Calculated properties

2H-tungsten(IV) selenide, aluminum replacing tungsten
functional: r2SCAN+rVV10
Bader charge on Al for defect charge state q = 0: 2.26 e
Bader charge on Al for defect charge state q = -2: 2.28 e
Bader charge on Al for defect charge state q = -3: 2.28 e

the gas-phase reaction Be(OEt)2 → Be(OEt) + OEt
functional: a collision-limit estimate on ωB97M-V//PBE0-D3(BJ)
remark: not checked against measurements
upper-bound log10 k(p→∞) at 200 °C, with k in s⁻¹: -37.1
upper-bound log10 k(p→∞) at 300 °C, with k in s⁻¹: -27.2
upper-bound log10 k(p→∞) at 400 °C, with k in s⁻¹: -20.2

SiH3(NiPr2) adsorbed at the a-Si3N4 surface with 4.3 nm⁻² NH2 and 4.3 nm⁻² NH, non-dissociative adsorption, θ = 0.86 nm⁻²
functional: r2SCAN+rVV10
remark: one small patch, and a learned potential made the glass; the surface is metastable, as it has a lower form
net Bader charge of the adsorbate: -0.01 e
adsorption-induced vacuum level shift: -0.06 eV

isolated slab with 5 metal-atom layers built from bulk ferroelectric Pca21 Hf0.5Zr0.5O2 in the (111) orientation, 1×2 slab, polar along c, layer-by-layer Hf/Zr ordering, each 91 Å² cell carrying 3 added OH⁻ on its positive face and as many H⁺ on its negative face
functional: one-shot HSE06 on r2SCAN+rVV10 orbitals and geometries
remark: this method missed its lab check; sensitive to the arrangement of H; the k-mesh can miss a band edge
ionization energy from the bulk VBM at the positive polar surface: 7.35 eV
ionisation energy from the bulk band edge (polarisation's negative face): 6.56 eV

Si0.5Ge0.5(100)-2×1 with 1 ML of H (one on every dimer atom), C atom (in C3H7O; bonded to H, O and 2 C) of reacted acetone (turned into C3H7O (with H from the slab, on Si)), adsorbate coverage of 0.82 per nm²
functional: HSE06 ΔSCF on r2SCAN+rVV10 geometries
remark: one random arrangement of the alloy; other products may be lower
binding energy Eb of the carbon 1s level with respect to the vacuum level of the surface without adsorbates (calibrated to one measured line): 290.96 eV

gas-phase dissociative ionization e⁻ + GaMe2(NMe3) → GaMe(NMe3)⁺ + CH3 + 2 e⁻
functional: ωB97M-V//ωB97X-D3(BJ)
remark: not checked against measurements
thermodynamic threshold energy at 0 K: 8.04 eV

a regular Zr-O bond near the interface of amorphous ZrO2 on amorphous SiO2, 2.1 Å into the amorphous ZrO2 from interface 1, total charge 0, reaction: Zr-O + H2O → Zr-OH + H-O
functional: DFT (r2SCAN)
remark: one path at one site in one model; the bonds that change differ from those named; an end point may not be fully relaxed; may include a change elsewhere in the stack; the path dips below its end; not checked against measurements
final-state energy on the reaction path, measured from the unreacted neutral site and isolated H2O: 0.67 eV

H transfer from adsorbed Hacac to the Mo(321) surface to form adsorbed acetylacetonate, Hacac: acetylacetone (enol), acac: acetylacetonate
functional: non-spin-polarized r2SCAN+rVV10//rev-vdW-DF2 in VASP
remark: the same calculation in rev-vdW-DF2 missed its lab check; these minima needn't be the lowest
forward barrier height from the neighboring reactant-side minimum to the saddle point: 0.553 eV
transition-state energy relative to the local minimum just after it on the reaction path: 1.669 eV

gaseous Se(CF3)Cl, name: chloro(trifluoromethyl)selenium
functional: ωB97X-D3(BJ)
stockholder (Hirshfeld) charge on Se: 0.12 e
total Hirshfeld charge of the CF₃ fragment: -0.05 e
stockholder (Hirshfeld) charge on Cl: -0.07 e

amorphous oxide with a metal composition of In:Ga:Zn = 2:1:1, O atom (neighbours Ga at 1.85 Å (which has 4 O), Zn at 1.95 Å (4 O), Zn at 2.05 Å (5 O), Zn at 2.07 Å (4 O); 2.57 Å from the defect) at interstitial H (charge -1; as H on metal; nearest metals Zn at 1.7 Å, Zn at 1.8 Å, In at 2.1 Å, In at 3.1 Å and In at 3.3 Å)
functional: r2SCAN ΔSCF
remark: not checked against measurements; a learned potential made the glass; usually not the lowest form at this charge; without the cell's charged background, about 0.2 eV higher per unit of positive charge
O 1s XPS binding energy shift vs. the mean over O atoms in the defect-free film: 0.26 eV

electron-impact dissociative attachment of BH2(OH) gas forming BH(OH) and H⁻
functional: B2GP-PLYP-D3(BJ)//ωB97X-D3(BJ)
remark: not checked against measurements
thermodynamic threshold energy at 0 K: 3.84 eV

aluminum-doped tetragonal ZrO2 (P42/nmc), 6.25% of cation sites, with O vacancies on 1.56% (compensating) plus 1.56% (uncompensated) of O sites, 0 GPa, Zr30Al2O62 quasirandom supercell, single configuration
functional: hybrid DFT (HSE06)
remark: not checked against measurements
tr(ε∞)/3: 4.80

4H-carborundum, manganese replacing carbon, 4H structure, C(k) site, net charge +2, spin 2S = 3, Mn off-site as in an interstitial–vacancy complex, free-carrier scattering omitted, isotropic average
functional: PBEsol (partly with r2SCAN force constants) + T-matrix and Boltzmann transport
remark: the same calculation in r2SCAN missed its lab check on dopants that give free carriers; the defect's scattering is probably a little low; leaves out scattering by the defect's spin or reorientation; from a small supercell, whose images affect the defect strongly
lattice contribution to the thermal conductivity at 300 K with 1 × 10¹⁷ defects per cm³: 422 W/m·K
κL at 300 K with 1 × 10¹⁸ defects/cm³: 397 W/m·K
phonon contribution to the thermal conductivity at 300 K with 1 × 10¹⁹ defects per cm³: 287 W/m·K
lattice thermal conductivity (LTC) with 1 × 10^20 defects/cm^3 at T = 300 K: 127 W/m·K

InGaZnO4 (R3m) with Hf on 6.25% of the Zn sites (7.7×10²⁰ cm⁻³), crystal with Ga and Zn in separate layers, periodic array of neutral dopants, at the undoped r2SCAN lattice, no spin-orbit coupling
functional: TASK on r2SCAN geometries
remark: not checked against measurements
Fermi energy measured from the bottom of the conduction band in the dopant-free host with as many added electrons and a uniform neutralizing background: 1.341 eV

reaction RhCp(CO)* → Rh(Cp)* + CO* on Al/Rh-terminated RhAl(110)
functional: r2SCAN+rVV10//rev-vdW-DF2
remark: the same calculation in rev-vdW-DF2 missed its lab check
forward activation barrier from the adsorbed reactant: 0.51 eV

the gas-phase ligand exchange Pt(CH3)3Cp + AlH3 → PtH(CH3)2Cp + AlH2(CH3)
functional: ωB97X-D3(BJ)
TS entropy at 298 K and 1 bar relative to separated reactants (singlet pathway, step 1 of 2): -181.6 J/(mol K)
zero-point part of the activation enthalpy with respect to the separated reactants in step 1 of the 2-step singlet mechanism: 11.4 kJ/mol